Calculated properties

Ag4SF (P-1)
functional: r²SCAN
electron density of states mass: 0.57 m_e
effective density of conduction states at 300 K: 1.1e+19 per cm³
distance to the next conduction band: 1.52 eV
hole mass: 0.66 m_e
hole density of states mass: 0.73 m_e
effective density of valence states at 300 K: 1.6e+19 per cm³

CdNiGe2O6 (C2/c, #15)
functional: r²SCAN+U
electron density of states mass: 0.31 m_e
effective density of conduction states at 300 K: 4.3e+18 per cm³
distance to the next conduction band of its spin: 1.86 eV
hole mass: 5.8 m_e
hole density of states mass: 9.9 m_e
effective density of valence states at 300 K: 7.8e+20 per cm³